DFT results

* reaction Ru(CH2CHCHCH2)(PhEt)* → Ru(CH2CHCHCH)(PhEt)* + H* on Ru(10-15) precovered with 5.9 CO per nm², 1.69 nm² cell, PhEt: ethylbenzene: optB88-vdW//rev-vdW-DF2 (remark: the same calculation in rev-vdW-DF2 missed its lab check on clean surfaces' barriers) transition-state energy relative to that on the clean surface, both referenced to the gas phase 0.37 eV
* CH₃CH₂I* → CH₂CH₂I* + H* on EtCp-precovered Ir(111) (1.9 EtCp/nm²), supercell area of 1.61 nm²: r²SCAN+rVV10//rev-vdW-DF2 (remark: the same calculation in rev-vdW-DF2 missed its lab check on clean surfaces' barriers; the clean surface's cell may differ in width; further bonds break past the saddle) transition-state energy relative to that on the clean surface, both referenced to the gas phase 0.40 eV